DFT results

Crystal & Symmetry & Case & Functional & Remark & Phonon-scattering resonance frequency f_res [THz] \\
\hline
3C-silicon carbide & #216 & Ru_C, neutral & HSE06 (partly with r2SCAN force constants) + T-matrix & not checked against measurements; from a small supercell, whose images affect the defect strongly & 3.1 \\
wurtzite beryllia & - & Mg_Be, charge -2 & PBEsol (partly with r2SCAN force constants) + T-matrix & not checked against measurements; the defect's scattering is probably a little low; a weak resonance can come from the cell's size & 3.8 \\